Calculated properties

## manganese(II) sulfide [Cmc2$_1$, No. 36], antimony-on-sulfur substitution, 1-in-16 replacement
DFT-r2SCAN results
remark: doubtful: it includes the strain energy of another functional's geometry
substitution energy: 5.05 eV

## CaRhSb$_2$ [P4/nmm, No. 129], (100) surface plane, 10.8 Å thick film
DFT-HSE06 results
remark: doubtful
work function: 4.12 eV

## W [Pm-3n]
DFT-HSE06 results
density of states within about 0.4 eV of the Fermi level: 0.266 states/eV per atom

## chalcopyrite copper indium diselenide, lead-on-copper substitution, 1-in-8 replacement
DFT-r2SCAN results
theoretical gap between filled and empty levels: 0.000 eV

## In$_2$GaPBi$_2$ [F222, No. 22]
DFT-PBEsol results
density of states within about 0.4 eV of the Fermi level: 0.135 states/eV per atom

## Rh$_6$CuAl$_5$ [Cmmm, No. 65], (010) surface plane, 18.8 Å thick film
r²SCAN+D3(BJ)-ATM results
density of states within about 0.2 eV of the Fermi level: 0.347 states/eV per atom

## TaW$_2$S$_6$ [Cm, No. 8]
r²SCAN+rVV10+SOC results
density of states within about 0.2 eV of the Fermi level: 0.256 states/eV per atom

## Y$_2$FeC$_2$ [C2/m, No. 12]
DFT-HSE06 results
density of states within about 0.2 eV of the Fermi level: 0.308 states/eV per atom
spin polarisation near the Fermi level: -30.62 %
largest spin moment on one atom: 2.332 μB

## ZrNi$_8$Zn$_3$ [P3m1, No. 156], cadmium-on-zinc substitution (next to 12 Ni, 1 Zn and 3 Zr), 1-in-9 replacement
DFT-HSE06 results
density of states within about 0.4 eV of the Fermi level: 0.550 states/eV per atom

## Rb$_2$MnCl$_5$Br [I4mm, No. 107], neutral vacancy on the manganese sublattice, 36-atom cell, μ$_i$ = μ$_i$(pure element)
vdW-DF2 results
remark: doubtful: it includes the strain energy of another functional's geometry
defect formation energy: 5.92 eV

## Pt12Pd3Ga [P4/mmm], neutral Pt vacancy (site 4 of 5), 32-atom cell, from the pure elements
PET-MAD-S 1.6 (machine-learned potential) results
defect formation energy: 0.81 eV

## Ag2CuPTe4 [I-4], Au dopant on a Cu site, 1 in 4
r²SCAN0 results
theoretical widest gap near the Fermi level: 1.453 eV
theoretical gap between filled and empty levels: 1.453 eV

## ordered InSe$_{0.5}$S$_{0.5}$ [Pmn2$_1$, No. 31]
HISS results
theoretical band gap: 1.85 eV

## Au$_6$Cu$_2$Ga [C2/m, No. 12], neutral gold-on-copper antisite defect, 36-atom supercell
DFT-HSE06 results
density of states within about 0.4 eV of the Fermi level: 0.234 states/eV per atom

## Ni$_{15}$Sn$_4$Sb [P4/mmm, No. 123], zinc-on-nickel substitution (site 5 of 6), 6.67% Zn doping
DFT-r2SCAN results
remark: doubtful: the average over energy may be far from the value at the Fermi level itself, and can even change the other way
density of states within about 0.4 eV of the Fermi level: 0.646 states/eV per atom

## Ag$_2$CuPS$_4$ [I$\bar{4}$, No. 82], (100) surface plane, 13.8 Å thick film
DFT-r2SCAN results
electron affinity: 4.06 eV

## alpha-quartz SiO2 [P3221], Na substituting for Si, 5.56% Na
r²SCAN+D3(BJ)-ATM results
remark: doubtful: the cell's symmetry or starting geometry may have kept it from a lower structure
net spin moment of the cell: 3 μB
largest spin moment on one atom: 0.595 μB

## Cs$_2$InCrI$_2$Cl$_4$ [I4/mmm, No. 139]
DFT-r2SCAN results
remark: doubtful: the cell and its end members may not have kept one structure
energy of mixing from Cs2InCrCl6 and Cs2InCrI6 in the Fm-3m structure: 27.46 meV/atom

## BaSnS$_3$ [Pnma, No. 62], (010) surface plane, 5.9 Å thick film
DFT-r2SCAN results
surface energy: 0.46 J/m²

## Pd$_2$AuSn$_4$ [R$\bar{3}$m, No. 166], (10$\bar{1}$1) surface plane, 3.7 Å thick film
optB88-vdW results
density of states within about 0.2 eV of the Fermi level: 0.705 states/eV per atom

## SnPb$_5$S$_3$Te$_3$ [Cm, No. 8]
PET-OMat-S (machine-learned potential) results
volume: 31.5 Å³ per atom

## Ti$_3$Ta$_2$Ru$_4$Co [P4mm, No. 99], (110) surface plane, 4.3 Å thick film
DFT-HSE06 results
theoretical band gap: 0.00 eV

## xifengite (Fe$_5$Si$_3$), lithium-on-iron substitution (8-fold site), 5% Li doping
BEEF-vdW results
density of states within about 0.4 eV of the Fermi level: 0.854 states/eV per atom
spin polarisation near the Fermi level: -31.57 %
net spin moment of the cell: 26.08 μB
largest spin moment on one atom: 1.725 μB

## MoVS$_4$, arsenic-on-sulfur substitution (next to 2 Mo and 1 V) in a sheet, 1-in-24 replacement
DFT-HSE06 results
remark: doubtful
work function: 6.05 eV